At the r²SCAN level, TiPd₂Si (space group Cmcm, #63) shows a partial DOS of Pd 4d states at EF per eV and Pd atom of 0.36, a partial DOS of Ti 3d states at EF per eV and Ti atom of 1.65 and a partial DOS of Si 3p states at EF per eV and Si atom of 0.46. According to r²SCAN, SnY₃S₂ (space group P3̄m1, #164) has a DOS at EF of 0.60 per eV per atom. At the r2SCAN+rVV10 level, KCsSiTeS₂ (space group C2/m, #12) shows a me* (DOS) of 1.1 m0, a Nc at 300 K of 3e+19 cm^-3, an energy separation to the next conduction band of 0.55 eV, an effective mass of a hole (m*h) of 1.3 m0, an effective hole mass for density of states calculations of 1.3 m0 and a valence band effective density of states Nv at 300 K of 3.7e+19 cm^-3. At the r²SCAN level, In₂ScK₃O₆ (space group C2/m, #12) shows a hole effective mass at 3° from the a axis of 2.0 m0, a hole mass along the b-axis of 2.4 m0 and a mh at 3° to the (001) plane normal of 12 m0. At the r2SCAN+U+rVV10 level, VTl₂I₂Br₄ (space group Immm, #71) shows a net magnetic moment μ of 0.00 μB per atom. According to r²SCAN, B2AsP (space group I-42d) has a hydrostatic pressure coefficient of the energy gap of -5.7 meV/GPa, a computed volume deformation potential of the band gap aV of 0.88 eV, a computed aV (lowest direct gap) of 1.16 eV and a modulus of hydrostatic compression of 155 GPa. According to r²SCAN, Sc₈OSe₄S₃ (space group R3̄m, #166) has a mean Bader effective charge QB of Sc of 1.59 e, a mean Bader effective charge QB of O of -1.61 e, a mean Bader effective charge QB of Se of -1.44 e and a mean Bader effective charge QB of S of -1.78 e. At the r²SCAN level, CoLa₃SiS₇ (space group P6₃, #173) shows a computed energy band gap of 0.60 eV. According to r²SCAN, Y5HfRh6 (space group Immm) has a mean Bader basin volume V_Bader of Y of 14.4 Å³, a mean Bader basin volume V_Bader of Hf of 14.0 Å³ and a mean Bader basin volume V_Bader of Rh of 24.6 Å³. At the HSE06 level, C₁₀H₁₀N₈ (space group P2₁/c, #14) shows a computed energy band gap of 2.12 eV. At the r²SCAN level, Zn₃CuTi₂ (space group Pmm2, #25) shows a Drude plasma energy ħΩ_p of 2.90 eV, a root-mean-square Fermi velocity of 3.32 ×10⁵ m/s, a resistivity–mean free path product (ρλ) of 20.7 ×10⁻¹⁶ Ω m², a plasma frequency along the direction where it is lowest of 1.52 eV, an ωp,max of 4.46 eV and a figure of merit ρλ along the optimal transport axis of 9.48 ×10⁻¹⁶ Ω m². At the r²SCAN level, Zn₃Mg₄ (space group P6/mmm, #191) shows a per-atom electron population of the occupied Zn(3d) states of 10 and a Zn 3d-band center vs. EF (occupied states) of -7.83 eV.